According to r2SCAN, AsPO5 [P4_12_12] has a largest principal value of the r2SCAN BTE lattice thermal conductivity tensor at room temperature of 15.52 W/(m K).
At the r2SCAN level, γ-TeO2 shows a largest principal value of the r2SCAN BTE lattice thermal conductivity tensor at room temperature of 2.92 W/(m K).
According to r2SCAN+rVV10, ordered chalcopyrite ZnSnP2 has a largest principal value of the r2SCAN BTE lattice thermal conductivity tensor at room temperature of 41.13 W/(m K).
According to r2SCAN, BaGe2P2 [P4_2mc] has a largest principal value of the r2SCAN BTE lattice thermal conductivity tensor at room temperature of 2.28 W/(m K).
According to r2SCAN+rVV10, stannite CuZn2InS4 [I-42m] has a largest principal value of the r2SCAN BTE lattice thermal conductivity tensor at room temperature of 14.56 W/(m K).
According to r2SCAN+rVV10, ErZnAsO [P4/nmm] has a largest principal value of the r2SCAN BTE lattice thermal conductivity tensor at room temperature of 7.61 W/(m K) and an increase in lattice thermal conductivity on isotopic purification at room temperature (dispersion-corrected r2SCAN) of 0.73 %.
At the r2SCAN level, 2H-CuAlO2 [P6_3/mmc] shows a largest principal value of the r2SCAN BTE lattice thermal conductivity tensor at room temperature of 80.00 W/(m K) and a r2SCAN isotope effect P = (κ_pure − κ_nat)/κ_nat on the lattice thermal conductivity at room temperature of 1.53 %.
At the r2SCAN level, LiZnAsO4 [Imma] shows a largest principal value of the r2SCAN BTE lattice thermal conductivity tensor at room temperature of 10.23 W/(m K).
According to r2SCAN, MgGe2O5 [Cmcm] has a largest principal value of the r2SCAN BTE lattice thermal conductivity tensor at room temperature of 7.02 W/(m K).
According to r2SCAN, Li2Ti6O13 [C2/m] has a largest principal value of the r2SCAN BTE lattice thermal conductivity tensor at room temperature of 6.32 W/(m K).
According to r2SCAN, CaGeTe2 [Pm] has a largest principal value of the r2SCAN BTE lattice thermal conductivity tensor at room temperature of 4.62 W/(m K).
At the r2SCAN level, SrGe2 [Pnma] shows a largest principal value of the r2SCAN BTE lattice thermal conductivity tensor at room temperature of 1.24 W/(m K).
According to r2SCAN, Cu2MgSiSe2S2 [Pmn2_1] (temperature: 300) has a largest principal value of the r2SCAN BTE lattice thermal conductivity tensor at room temperature of 4.72 W/(m K), an isotopically pure average lattice thermal conductivity at room temperature (r2SCAN, BTE) of 4.04 W/(m K), a proportion of heat-carrying phonon scattering due to four-phonon interactions in an r2SCAN BTE calculation at room temperature of 12.6 %, a phonon mean free path at which the normalized cumulative κ_L reaches 0.5 (BTE with r2SCAN, T = 300 K) of 123.1 nm, an a-axis lattice thermal conductivity at room temperature (r2SCAN, phonon BTE) of 4.72 W/(m K) and a b-axis lattice thermal conductivity at room temperature from the Boltzmann transport equation with r2SCAN of 3.26 W/(m K).
At the r2SCAN+rVV10 level, AgIn5Te8 [P-42m] shows a largest principal value of the r2SCAN BTE lattice thermal conductivity tensor at room temperature of 2.20 W/(m K).
At the r2SCAN+rVV10 level, CsAgThS3 [Cmcm] shows a largest principal value of the r2SCAN BTE lattice thermal conductivity tensor at room temperature of 3.59 W/(m K).
At the r2SCAN level, Ag2InGaSe4 [I-42m] shows a largest principal value of the r2SCAN BTE lattice thermal conductivity tensor at room temperature of 1.09 W/(m K).
At the r2SCAN level, MgCdZn2O4 [I-42m] shows a largest principal value of the r2SCAN BTE lattice thermal conductivity tensor at room temperature of 15.40 W/(m K).
According to r2SCAN, CdZn4O5 [I-4m2] has a largest principal value of the r2SCAN BTE lattice thermal conductivity tensor at room temperature of 18.98 W/(m K).
According to r2SCAN, Mg2ZnS3 [Cc] has a largest principal value of the r2SCAN BTE lattice thermal conductivity tensor at room temperature of 13.97 W/(m K).
According to r2SCAN, ScIn3N4 [Cm] has a largest principal value of the r2SCAN BTE lattice thermal conductivity tensor at room temperature of 63.32 W/(m K).
According to r2SCAN, CuAu-ordered GaAlAs2 (temperature: 300) has a largest principal value of the r2SCAN BTE lattice thermal conductivity tensor at room temperature of 45.19 W/(m K), an isotopically pure average lattice thermal conductivity at room temperature (r2SCAN, BTE) of 43.88 W/(m K), a proportion of heat-carrying phonon scattering due to four-phonon interactions in an r2SCAN BTE calculation at room temperature of 10.0 %, a phonon mean free path at which the normalized cumulative κ_L reaches 0.5 (BTE with r2SCAN, T = 300 K) of 241.8 nm, an a-axis lattice thermal conductivity at room temperature (r2SCAN, phonon BTE) of 45.19 W/(m K) and a b-axis lattice thermal conductivity at room temperature from the Boltzmann transport equation with r2SCAN of 45.19 W/(m K). Experiment gives Al0.5Ga0.5As (alloy, F-43m) a thermal conductivity of 11 W/(m K) (alloy).
According to r2SCAN, PdSi64 [P-43m] has a largest principal value of the r2SCAN BTE lattice thermal conductivity tensor at room temperature of 7.67 W/(m K).
At the r2SCAN level, zircon-type YAsO4 [I41/amd] shows a largest principal value of the r2SCAN BTE lattice thermal conductivity tensor at room temperature of 17.95 W/(m K).
According to r2SCAN, SrGeSe2 [P2_1/c] (temperature: 300, grain: 20) has a largest principal value of the r2SCAN BTE lattice thermal conductivity tensor at room temperature of 1.03 W/(m K), an isotopically pure average lattice thermal conductivity at room temperature (r2SCAN, BTE) of 0.85 W/(m K), a proportion of heat-carrying phonon scattering due to four-phonon interactions in an r2SCAN BTE calculation at room temperature of 21.3 %, a phonon mean free path at which the normalized cumulative κ_L reaches 0.5 (BTE with r2SCAN, T = 300 K) of 4.5 nm, an a-axis lattice thermal conductivity at room temperature (r2SCAN, phonon BTE) of 0.78 W/(m K) and a b-axis lattice thermal conductivity at room temperature from the Boltzmann transport equation with r2SCAN of 0.70 W/(m K).
According to r2SCAN, BeGeAs2 [I-42d] has a largest principal value of the r2SCAN BTE lattice thermal conductivity tensor at room temperature of 46.46 W/(m K) and a r2SCAN isotope effect P = (κ_pure − κ_nat)/κ_nat on the lattice thermal conductivity at room temperature of 5.92 %.
At the r2SCAN level, Zn3Ga2O6 [R3m] shows a largest principal value of the r2SCAN BTE lattice thermal conductivity tensor at room temperature of 10.95 W/(m K).
At the r2SCAN level, Cu2AlBS4 [I-4] shows a largest principal value of the r2SCAN BTE lattice thermal conductivity tensor at room temperature of 8.03 W/(m K) and a r2SCAN isotope effect P = (κ_pure − κ_nat)/κ_nat on the lattice thermal conductivity at room temperature of 0.74 %.
At the r2SCAN+rVV10 level, AgHg2GaTe4 [I-42m] shows a largest principal value of the r2SCAN BTE lattice thermal conductivity tensor at room temperature of 0.59 W/(m K).
At the r2SCAN+rVV10 level, Sr2SCl2 [P-3m1] shows a largest principal value of the r2SCAN BTE lattice thermal conductivity tensor at room temperature of 1.46 W/(m K).
At the r2SCAN+rVV10 level, ZnAlSbTe [R3m] shows a largest principal value of the r2SCAN BTE lattice thermal conductivity tensor at room temperature of 16.85 W/(m K).
According to r2SCAN, Ba3MgNb2O9 [P-3m1] has a largest principal value of the r2SCAN BTE lattice thermal conductivity tensor at room temperature of 5.31 W/(m K).
According to r2SCAN+rVV10, stannite Cu2CdGeTe4 has a largest principal value of the r2SCAN BTE lattice thermal conductivity tensor at room temperature of 5.54 W/(m K).